Relaxed structures from a DFT study of an ordered monolayer of the carboxylic acid C13H23F3O2 (R-COOH → RCOO* + ½ H2, R = 12,12,12-trifluorododecyl) on bare Ni(111)

They can include metastable forms, forms that only their symmetry keeps from distorting, and reference structures, such as a clean host or a free molecule. Many lattices were held, and may come from another functional. Learned potentials proposed many of the starting structures, and made any amorphous part.

A slab (13 C, 3 F, 22 H, 16 Ni and 2 O atoms, net moment 10.6 μB), relaxed in rev-vdW-DF2 with the first 8 atoms held:
56
Lattice="-2.4503 4.244 0 -4.9006 0 0 0 0 42" pbc="T T F"
Ni -4.901 1.415 1
Ni -2.45 1.415 1
Ni -6.126 3.537 1
Ni -3.675 3.537 1
Ni -3.675 0.707 3.001
Ni -1.225 0.707 3.001
Ni -4.901 2.829 3.001
Ni -2.45 2.829 3.001
Ni -4.891 0.001 5.042
Ni -6.123 2.124 5.029
Ni -3.687 2.113 5.006
Ni -4.907 4.24 4.999
Ni -3.674 3.53 6.946
Ni -2.461 1.417 6.954
Ni -4.919 1.402 7.102
Ni -6.124 3.542 7.095
O -5.018 1.469 9.03
O -5.811 3.588 9.002
C -5.317 2.574 9.595
H -2.643 0.592 11.133
H -3.901 2.582 11.147
C -5 2.688 11.069
H -5.418 1.8 11.578
H -6.555 4.046 11.714
C -5.451 3.981 11.734
H -3.827 4.017 13.156
C -4.934 4.084 13.166
H -2.576 1.998 13.28
H -5.28 3.211 13.754
C -2.896 1.124 13.881
H -4.002 1.18 13.929
H -1.211 1.184 15.233
C -2.317 1.241 15.289
H -2.415 3.399 15.398
H -2.632 0.366 15.891
C -2.718 2.526 16.008
H -3.823 2.576 16.077
H -5.911 2.6 17.334
C -2.115 2.649 17.406
H -4.667 0.564 17.532
H -2.415 1.772 18.013
C -2.515 3.929 18.136
H -3.62 3.974 18.21
C -6.81 4.033 19.535
H -5.705 4.006 19.462
H -4.468 1.944 19.736
H -2.195 3.142 20.124
C -4.789 1.045 20.292
H -0.991 1.079 20.341
C -4.207 1.067 21.707
H -3.109 1.098 21.682
F -4.276 3.434 21.946
H -4.495 0.163 22.262
C -4.646 2.237 22.532
F -6.011 2.292 22.688
F -4.108 2.238 23.779

A slab (13 C, 3 F, 22 H, 16 Ni and 2 O atoms, net moment 10.2 μB), relaxed in rev-vdW-DF2 with the first 8 atoms held:
56
Lattice="-4.9006 0 0 0 -4.244 0 0 0 42" pbc="T T F"
Ni -2.45 -2.829 1
Ni 0 -2.829 1
Ni -3.675 -0.707 1
Ni -1.225 -0.707 1
Ni -3.675 -3.537 3.001
Ni -1.225 -3.537 3.001
Ni -2.45 -1.415 3.001
Ni 0 -1.415 3.001
Ni -3.664 -2.116 5.026
Ni -1.232 -2.132 4.999
Ni -4.893 -0.013 5.01
Ni -2.467 -4.236 5.053
Ni -4.898 -2.841 6.944
Ni -1.219 -0.713 6.959
Ni -2.42 -2.832 7.099
Ni -3.697 -0.714 7.128
O -2.337 -2.654 9.024
O -3.854 -0.97 9.056
C -3.146 -1.87 9.626
C -3.327 -2.075 11.114
H -4.093 -2.871 11.202
H -1.589 -3.333 11.293
H -3.766 -1.161 11.548
C -2.057 -2.501 11.849
H -1.33 -1.667 11.831
H -3.036 -3.778 13.291
C -2.327 -2.927 13.292
H -0.525 -4.106 13.47
H -2.837 -2.109 13.838
C -1.061 -3.327 14.049
H -0.375 -2.46 14.1
H -2.001 -0.482 15.406
C -1.326 -3.85 15.461
H -4.396 -0.743 15.618
H -1.876 -3.082 16.041
C -0.054 -4.237 16.213
H -4.29 -3.354 16.286
H -0.975 -1.436 17.537
C -0.312 -0.552 17.612
H -3.38 -1.691 17.769
H -0.871 -4.049 18.209
C -3.938 -0.94 18.362
H -3.273 -0.058 18.434
H -4.888 -2.362 19.688
C -4.21 -1.49 19.761
H -2.428 -2.701 19.958
H -4.759 -0.733 20.351
C -2.945 -1.9 20.517
H -2.247 -1.05 20.568
H -3.99 -3.234 21.869
C -3.283 -2.393 21.925
F -1.307 -3.729 21.988
H -3.777 -1.609 22.521
C -2.114 -2.885 22.733
F -1.293 -1.897 23.187
F -2.52 -3.594 23.825

A slab (13 C, 3 F, 22 H, 16 Ni and 2 O atoms, net moment 10.6 μB), relaxed in rev-vdW-DF2 with the first 8 atoms held:
56
Lattice="-2.4503 4.244 0 -4.9006 0 0 0 0 42" pbc="T T F"
Ni -4.901 1.415 1
Ni -2.45 1.415 1
Ni -6.126 3.537 1
Ni -3.675 3.537 1
Ni -3.675 0.707 3.001
Ni -1.225 0.707 3.001
Ni -4.901 2.829 3.001
Ni -2.45 2.829 3.001
Ni -4.902 0.006 5.049
Ni -6.113 2.117 5.006
Ni -3.678 2.12 5.027
Ni -4.883 4.233 5.014
Ni -2.442 1.398 6.946
Ni -6.116 3.535 6.97
Ni -4.913 1.414 7.128
Ni -3.668 3.527 7.113
O -3.355 3.21 8.993
O -4.797 1.471 9.08
C -3.904 2.221 9.592
H -2.282 1.967 10.896
H -5.99 4.018 10.878
C -3.383 1.921 10.981
C -3.81 0.586 11.578
H -3.664 2.761 11.643
H -4.911 0.547 11.666
H -2.054 0.415 12.827
C -3.155 0.365 12.942
H -5.71 2.446 12.966
H -3.417 1.206 13.615
C -5.973 3.295 13.625
H -2.171 3.242 13.759
H -4.189 3.184 14.842
C -5.287 3.124 14.98
H -5.361 0.961 15.059
H -5.549 3.98 15.632
C -5.628 1.822 15.701
H -1.823 1.759 15.848
H -3.829 1.759 16.9
C -4.925 1.693 17.052
H -2.529 3.775 17.193
H -5.189 2.564 17.683
C -0.35 0.409 17.81
H -1.445 0.342 17.963
H -3.449 0.372 19.012
C -4.545 0.33 19.164
H -2.151 2.419 19.422
H -4.801 1.227 19.758
C -2.45 3.328 19.975
H -3.546 3.277 20.098
H -5.582 3.317 21.257
C -6.677 3.355 21.348
F -1.816 0.998 21.699
H -4.474 0.038 21.884
C -2.169 2.22 22.244
F -3.524 2.162 22.461
F -1.574 2.284 23.463

A slab (13 C, 3 F, 22 H, 20 Ni and 2 O atoms, net moment 12.8 μB), relaxed in rev-vdW-DF2 with the first 10 atoms held:
60
Lattice="-6.1257 2.122 0 0 -4.244 0 0 0 42" pbc="T T F"
Ni -2.45 -2.829 1
Ni 0 -2.829 1
Ni -3.675 -0.707 1
Ni -1.225 -0.707 1
Ni -4.901 1.415 1
Ni -1.225 -3.537 3.001
Ni -4.901 -1.415 3.001
Ni -2.45 -1.415 3.001
Ni 0 -1.415 3.001
Ni -3.675 0.707 3.001
Ni -6.114 -2.114 5.04
Ni -3.683 -2.127 5.01
Ni -1.213 -2.127 5.023
Ni -2.451 -0.003 4.992
Ni -4.917 0.012 5.056
Ni -2.445 -2.833 6.981
Ni -3.644 -0.705 6.964
Ni -1.24 -0.708 6.978
Ni -0.025 -2.829 7.126
Ni -4.873 1.416 7.108
O -4.654 -2.551 9.014
O -0.017 -2.963 9.064
C -5.302 -1.627 9.619
H -3.433 0.047 10.62
H -2.826 -1.606 10.838
C -4.975 -1.41 11.073
C -3.546 -0.866 11.235
H -5.705 -0.703 11.496
H -5.068 -2.371 11.61
H -1.716 -3.318 12.315
H -1.089 -0.711 12.545
C -3.238 -0.557 12.698
C -1.841 0.009 12.923
H -3.985 0.162 13.088
H -3.363 -1.476 13.304
H -0.046 -2.42 14.042
H -5.53 -1.926 14.289
C -1.561 0.322 14.392
C -0.175 -3.338 14.647
H -2.328 -3.214 14.766
H -1.686 -0.6 14.993
H -4.542 0.624 15.782
H -3.888 -0.997 16.042
C -6.05 -0.891 16.118
C -4.67 -0.294 16.388
H -0.7 -2.308 16.474
H -0.051 -3.931 16.726
H -3.013 -2.625 17.59
H -2.283 0.026 17.823
C -4.454 0.035 17.864
H -5.256 0.711 18.206
C -3.103 0.679 18.161
H -4.571 -0.887 18.464
F -1.293 -1.649 19.107
C -2.953 0.982 19.656
F -0.579 -3.501 20.018
H -3.741 -2.562 19.983
C -1.631 -2.63 20.009
H -3.058 0.073 20.27
F -1.654 -2.037 21.242

A slab (13 C, 3 F, 22 H, 20 Ni and 2 O atoms, net moment 12.9 μB), relaxed in rev-vdW-DF2 with the first 10 atoms held:
60
Lattice="-6.1257 2.122 0 0 -4.244 0 0 0 42" pbc="T T F"
Ni -2.45 -2.829 1
Ni 0 -2.829 1
Ni -3.675 -0.707 1
Ni -1.225 -0.707 1
Ni -4.901 1.415 1
Ni -1.225 -3.537 3.001
Ni -4.901 -1.415 3.001
Ni -2.45 -1.415 3.001
Ni 0 -1.415 3.001
Ni -3.675 0.707 3.001
Ni -3.686 -2.107 5.033
Ni -1.214 -2.136 5.011
Ni -2.469 -0.007 5.019
Ni -0.001 -0.002 4.994
Ni -4.894 0.011 5.066
Ni -0.041 -2.851 7.043
Ni -2.454 -2.825 6.975
Ni -1.255 -0.732 6.959
Ni -4.933 1.421 7.043
Ni -3.645 -0.67 7.143
O -5.585 -1.975 8.767
O -3.746 -0.724 9.136
C -4.722 -1.411 9.558
H -0.373 -0.96 10.833
C -4.912 -1.634 11.04
H -0.942 -3.563 11.09
H -4.125 -2.354 11.345
C -0.17 -0.043 11.414
H -4.673 -0.694 11.569
H -1.874 -1.811 12.659
C -0.319 -0.332 12.907
H -2.475 -0.176 12.947
H -5.661 1.073 13.227
C -1.694 -0.898 13.26
H -0.138 -3.653 13.493
H -3.417 -2.706 14.478
C -1.865 -1.222 14.743
H -4.025 -1.074 14.781
H -1.082 -1.943 15.054
C -3.24 -1.796 15.084
H -1.689 -0.308 15.344
H -4.94 0.606 16.307
C -3.403 -2.134 16.565
H -5.567 -2.015 16.621
H -2.611 -2.847 16.867
C -4.769 1.518 16.914
H -3.233 -1.223 17.172
H -0.252 -2.509 18.186
C -4.899 1.175 18.397
H -0.944 -0.909 18.485
H -4.083 0.488 18.685
C -0.114 -1.579 18.765
H -4.737 -2.154 18.999
F -1.903 -3.486 19.809
C -0.178 -1.902 20.261
H -5.504 -0.491 20.529
C -1.48 -2.526 20.7
F -2.516 -1.643 20.809
H -0.025 -1.003 20.879
F -1.362 -3.142 21.916

A slab (13 C, 3 F, 22 H, 20 Ni and 2 O atoms, net moment 12.8 μB), relaxed in rev-vdW-DF2 with the first 10 atoms held:
60
Lattice="-6.1257 2.122 0 0 -4.244 0 0 0 42" pbc="T T F"
Ni -2.45 -2.829 1
Ni 0 -2.829 1
Ni -3.675 -0.707 1
Ni -1.225 -0.707 1
Ni -4.901 1.415 1
Ni -1.225 -3.537 3.001
Ni -4.901 -1.415 3.001
Ni -2.45 -1.415 3.001
Ni 0 -1.415 3.001
Ni -3.675 0.707 3.001
Ni -3.674 -2.128 5.012
Ni -1.244 -2.114 5.044
Ni -4.908 -0.005 4.993
Ni -0.02 -0.006 5.026
Ni -2.442 0.012 5.059
Ni -6.121 -0.709 6.984
Ni -3.716 -0.705 6.968
Ni -4.915 1.411 6.983
Ni -2.488 -2.826 7.124
Ni -1.211 -0.707 7.133
O -2.712 -2.549 9.037
O -1.224 -0.839 9.067
C -2.058 -1.625 9.633
H -4.007 -0.073 10.676
H -4.49 -1.75 10.989
C -2.348 -1.408 11.098
C -3.801 -0.951 11.318
H -1.647 -0.65 11.48
H -2.168 -2.351 11.644
H -5.734 0.705 12.415
H -0.057 -3.083 12.807
C -4.051 -0.597 12.784
C -5.48 -0.146 13.074
H -3.351 0.209 13.088
H -3.803 -1.466 13.424
H -1.283 -0.597 14.202
C -5.69 0.253 14.536
H -1.691 -2.265 14.627
H -4.995 1.078 14.79
C -0.992 -1.436 14.863
H -5.406 -0.592 15.192
H -2.878 0.279 16.019
C -1.17 -1.019 16.322
H -3.303 -1.386 16.438
H -0.464 -0.197 16.555
C -2.59 -0.57 16.67
H -0.881 -1.859 16.983
H -4.373 1.224 17.908
C -2.731 -0.164 18.136
H -4.883 -0.432 18.265
H -1.995 0.628 18.367
C -4.127 0.332 18.51
H -2.452 -1.02 18.781
F -5.973 -2.03 19.549
C -4.201 0.687 19.999
H -3.436 -2.799 20.243
C -5.526 1.263 20.435
F -0.41 -1.774 20.532
H -3.999 -0.188 20.638
F -5.434 1.872 21.657

A slab (13 C, 3 F, 22 H, 24 Ni and 2 O atoms, net moment 15.6 μB), relaxed in rev-vdW-DF2 with the first 12 atoms held:
64
Lattice="-1.2251 6.366 0 -4.9006 0 0 0 0 42" pbc="T T F"
Ni -4.901 1.415 1
Ni -2.45 1.415 1
Ni -3.675 3.537 1
Ni -1.225 3.537 1
Ni -4.901 5.659 1
Ni -2.45 5.659 1
Ni -3.675 0.707 3.001
Ni -1.225 0.707 3.001
Ni -4.901 2.829 3.001
Ni -2.45 2.829 3.001
Ni -3.675 4.951 3.001
Ni -1.225 4.951 3.001
Ni -4.898 0.005 5.034
Ni -3.682 2.119 5.041
Ni -1.213 2.108 5.02
Ni -4.888 4.23 5.031
Ni -2.454 4.225 5.028
Ni -3.675 6.358 4.992
Ni -2.443 1.383 6.959
Ni -1.223 3.534 6.986
Ni -4.898 5.646 6.996
Ni -2.453 5.646 6.988
Ni -3.668 3.538 7.147
Ni -4.917 1.389 7.155
O -4.748 1.417 9.097
O -3.459 3.285 9.057
C -3.93 2.242 9.635
H -2.177 0.324 10.209
C -3.407 1.924 11.016
H -4.866 6.127 11.033
C -2.824 0.503 11.089
H -2.635 2.669 11.259
H -2.126 4.976 11.611
H -4.223 2.036 11.753
C -2 0.312 12.361
H -1.158 1.03 12.351
C -2.674 5.265 12.53
H -3.516 4.552 12.619
H -0.712 3.365 13.065
H -2.607 0.576 13.251
H -5.798 5.821 13.629
C -1.756 5.132 13.745
C -1.236 3.715 13.977
H -2.092 3.026 14.117
H -4.161 1.805 14.574
H -2.293 5.472 14.653
H -4.326 4.277 15.021
C -5.198 3.612 15.178
C -4.704 2.193 15.458
H -0.673 1.52 15.595
H -0.812 4 16.077
H -2.715 0.318 16.166
H -2.934 2.793 16.545
C -3.802 2.123 16.688
C -3.309 0.713 17.011
H -4.167 0.032 17.136
H -4.347 2.532 17.561
F -2.488 5.083 17.691
H -1.56 1.331 18.165
C -2.46 0.704 18.285
C -3.219 5.697 18.687
F -4.257 4.852 18.974
H -3.029 1.11 19.138
F -2.415 5.729 19.791

A slab (13 C, 3 F, 22 H, 24 Ni and 2 O atoms, net moment 14.9 μB), relaxed in rev-vdW-DF2 with the first 12 atoms held:
64
Lattice="-7.3508 0 0 0 -4.244 0 0 0 42" pbc="T T F"
Ni -4.901 -2.829 1
Ni -2.45 -2.829 1
Ni 0 -2.829 1
Ni -6.126 -0.707 1
Ni -3.675 -0.707 1
Ni -1.225 -0.707 1
Ni -6.126 -3.537 3.001
Ni -3.675 -3.537 3.001
Ni -1.225 -3.537 3.001
Ni -4.901 -1.415 3.001
Ni -2.45 -1.415 3.001
Ni 0 -1.415 3.001
Ni -7.342 -4.24 5.004
Ni -6.109 -2.123 5.029
Ni -3.687 -2.113 5.038
Ni -1.222 -2.118 4.996
Ni -2.46 -0.003 5.021
Ni -4.881 -4.23 5.071
Ni -2.419 -2.825 6.964
Ni -0.014 -2.824 7.002
Ni -6.152 -0.697 6.997
Ni -1.203 -0.7 6.998
Ni -4.932 -2.816 7.143
Ni -3.649 -0.699 7.121
O -3.381 -0.996 9.019
O -4.862 -2.711 9.083
C -3.992 -1.948 9.623
H -1.999 -3.566 10.359
H -1.456 -1.906 10.664
C -3.567 -2.235 11.043
C -2.101 -2.714 11.055
H -4.234 -3.006 11.459
H -3.667 -1.317 11.65
H -0.059 -0.215 11.788
H -6.874 -2.806 12.1
C -0.184 -3.608 12.485
C -1.636 -3.128 12.451
H -2.293 -3.935 12.834
H -1.759 -2.279 13.152
H -5.545 -1.175 13.293
H -4.96 -3.769 13.554
C -7.084 -4.018 13.889
C -5.648 -0.295 13.957
H -0.418 -0.555 14.278
H -7.191 -3.155 14.575
H -3.678 -2.098 14.84
H -3.082 -0.447 15.065
C -5.216 -0.665 15.376
C -3.787 -1.197 15.476
H -5.914 -1.42 15.788
H -5.319 -4.023 16.028
H -1.856 -2.974 16.392
H -1.243 -1.332 16.642
C -3.387 -1.539 16.912
C -1.96 -2.076 17.028
H -4.097 -2.282 17.322
H -3.501 -0.638 17.545
F -7.246 -3.888 17.659
C -1.61 -2.44 18.473
F -6.585 -2.047 18.628
C -0.216 -2.994 18.651
H -2.306 -3.211 18.847
H -1.7 -1.572 19.146
F -0.086 -3.659 19.843

A slab (24 Ni atoms, net moment 14.5 μB), relaxed in rev-vdW-DF2 with the first 12 atoms held:
24
Lattice="-7.3508 0 0 0 -4.244 0 0 0 42" pbc="T T F"
Ni -4.901 -2.829 1
Ni -2.45 -2.829 1
Ni 0 -2.829 1
Ni -6.126 -0.707 1
Ni -3.675 -0.707 1
Ni -1.225 -0.707 1
Ni -6.126 -3.537 3.001
Ni -3.675 -3.537 3.001
Ni -1.225 -3.537 3.001
Ni -4.901 -1.415 3.001
Ni -2.45 -1.415 3.001
Ni 0 -1.415 3.001
Ni -4.9 -4.24 5.017
Ni -2.45 -4.24 5.017
Ni 0 -4.24 5.016
Ni -6.125 -2.118 5.017
Ni -3.675 -2.118 5.017
Ni -1.225 -2.118 5.017
Ni -4.901 -2.819 7.019
Ni -2.451 -2.819 7.019
Ni 0 -2.819 7.018
Ni -6.125 -0.697 7.018
Ni -3.676 -0.697 7.018
Ni -1.225 -0.697 7.017

A slab (13 C, 3 F, 22 H, 24 Ni and 2 O atoms, net moment 15.6 μB), relaxed in rev-vdW-DF2 with the first 12 atoms held:
64
Lattice="-1.2251 6.366 0 -4.9006 0 0 0 0 42" pbc="T T F"
Ni -4.901 1.415 1
Ni -2.45 1.415 1
Ni -3.675 3.537 1
Ni -1.225 3.537 1
Ni -4.901 5.659 1
Ni -2.45 5.659 1
Ni -3.675 0.707 3.001
Ni -1.225 0.707 3.001
Ni -4.901 2.829 3.001
Ni -2.45 2.829 3.001
Ni -3.675 4.951 3.001
Ni -1.225 4.951 3.001
Ni -3.681 2.105 5.024
Ni -1.214 2.111 5.024
Ni -4.901 4.237 4.991
Ni -2.449 4.25 5.03
Ni -3.664 6.353 5.018
Ni -1.232 6.365 5.039
Ni -2.451 1.414 6.977
Ni -3.677 3.526 6.984
Ni -1.223 3.526 6.989
Ni -4.893 5.631 6.961
Ni -4.894 1.42 7.132
Ni -2.462 5.634 7.144
O -4.803 1.246 9.057
O -2.319 5.68 9.078
C -0.384 0.217 9.643
C -0.011 0.002 11.092
H -5.156 5.851 11.058
H -1.749 2.221 11.259
H -4.159 2.003 11.381
H -1.956 5.66 11.532
C -4.806 1.286 11.913
C -1.261 1.924 12.208
H -5.426 3.91 12.634
H -1.922 1.169 12.677
H -3.048 4.04 12.65
H -4.303 1.052 12.869
C -1.141 3.136 13.13
C -2.477 3.74 13.551
H -0.577 2.845 14.039
H -3.09 2.964 14.048
H -1.697 5.709 13.997
H -4.229 5.843 14.013
C -2.323 4.939 14.485
C -3.647 5.563 14.913
H -1.688 1.202 15.264
H -1.761 4.631 15.389
H -4.256 4.806 15.442
H -4.179 1.331 15.459
C -2.247 0.419 15.813
C -3.567 0.995 16.319
H -1.62 0.14 16.679
H -4.146 0.195 16.816
H -2.781 2.955 16.819
H -5.288 3.122 16.909
C -3.375 2.155 17.296
C -4.71 2.731 17.764
H -2.802 1.807 18.172
H -0.422 1.955 18.25
F -3.794 4.885 18.261
C -4.568 3.859 18.753
F -0.882 4.411 19.065
F -3.993 3.461 19.922
